Calculated properties

When the gas-phase dissociation Hacac → CH3C(CH)OH + CH3CO (parent molecule: acetylacetone (enol)) is calculated with CCSD(T)//ωB97X-D3(BJ) (remark: not checked against measurements), the 0 K bond dissociation energy is 4.68 eV.
We ran transition-state theory on optB88-vdW//r2SCAN+rVV10 on the reaction [C8H17O3P]H* + MoCl5 → [C8H17O3P]MoCl4* + HCl at a full inhibitor layer of octylphosphonic acid (bound by OctPO3H2 + NH2* → PC8H18O3* + NH3; 4.3 per nm²), less one molecule per cell, on amorphous Si3N4 with 4.3 NH2 and 4.3 NH per nm² (1.16 nm² cell, gas at 10 Pa) (remark: not checked against measurements; an unconfirmed saddle; its edge-sharing tetrahedra may be unusually reactive; one patch of a glass that a learned potential made; the reference layer relaxed to a lower form; the slab has a lower form; with estimated vibrations) and found that its Arrhenius E_a of the reaction from the adsorbed state at 400 °C is 0.96 eV, its log10 of the rate constant from the adsorbed state in s⁻¹ at 400 °C is 4.6 and its log10 of the reaction probability at 400 °C is -7.7.
We ran harmonic transition-state theory on r2SCAN+rVV10//rev-vdW-DF2 on the reaction HBr* → Br* + H* on Si/Ti-terminated C54-TiSi2(131) (axes a < b < c) (remark: the same calculation in rev-vdW-DF2 missed its lab check on barriers; the saddle is mainly another motion than the bond's breaking) and found that its log10(k_f/s⁻¹) at 200 °C is 12.9, its log10(k_f/s⁻¹) at 300 °C is 13.0, its log10(k_f/s⁻¹) at 400 °C is 13.0, its log10(k_rev/s⁻¹) at 300 °C, per site at unit coverages is -5.7 and its log10 of the reaction probability per incident gas molecule at 300 °C is -0.3.
We ran LC-ωPBE-D3(BJ)/SMD//B3LYP-D4 on the reaction of H3PO4 with Ge(OH)3–OGeH3 (model compound for GeO2) that cleaves the Ge–O linkage in aqueous solution (associative pathway, 3 additional explicit waters, etchant concentration 1 mol/L) (remark: this method missed its lab check; the change with temperature is unreliable) and found that its log10 of the per-bond transition state theory rate in s⁻¹ at 80 °C in 1 M etchant is 5.0 and its log10 of the per-bond transition state theory rate in s⁻¹ at 160 °C in 1 M etchant is 4.3.
We ran rev-vdW-DF2//r2SCAN+rVV10 on HfCl4 adsorbed on a full inhibitor layer of methanethiol (bound by MeSH → CH3S* + ½ H2; 8.1 per nm²) on W (110), bare (slab cell with a surface area of 1.48 nm²) (remark: not checked against measurements) and found that its energy change on adsorption of the intact molecule (negative if bound) is -0.39 eV.
We ran r2SCAN+rVV10 on scandium-doped ZrO2 in the polar Pca2_1 phase, Sc on 6.25% of cation sites with compensating V_O on 1.56% of O sites (biaxially strained (-2%) (111) film, single Zr30Sc2O63 SQS, coherent polarization reversal by exchange of the polar and nonpolar spacer layers) (remark: this method missed its lab check; real films switch at far lower fields) and found that its theoretical intrinsic coercivity from the steepest slope of the polarization-reversal path, forward is 9.5 MV/cm and its intrinsic coercive field from the maximum slope of the switching path, backward is 6.9 MV/cm.
When NH3/GaAs(110), clean surface (molecular adsorption, coverage 0.74 nm⁻²) is calculated with HSE06-D3//r2SCAN+rVV10 (remark: the same calculation in r2SCAN+rVV10 missed its lab check), the E_ad (negative values indicate attraction to the surface) is -1.36 eV.
When a Mo atom (bonded to 2 O and 2 Cl, and to 2 Ru and Al of the surface) of intact adsorbed MoO2Cl2 on clean RuAl(110) (areal coverage of 1.00 per square nanometer) is calculated with RPBE ΔSCF on r2SCAN+rVV10 geometries (remark: not checked against measurements; partly dissociated, with a bond stretched by over 18%; at best metastable, as a reacted form is lower; less sure for a transition metal in a compound), the Mo 3d5/2 CLS (reference: Mo bonded to 2 O and 2 Cl in MoO2Cl2 gas, adsorbate-free surface WF added) is -5.26 eV.